With r²SCAN+SOC, we obtain for cadmium substituting for titanium (CdTi) in B11 AgTi (on 1 of 16 sublattice sites) (remark: doubtful: it includes the strain energy of another functional's geometry) a substitution energy of 0.79 eV.
With r²SCAN, we obtain for gallium substituting for tin (GaSn) in tetragonal BiSn4La3 [I4/mcm] (on 1 of 16 sublattice sites) a substitution energy of -0.09 eV.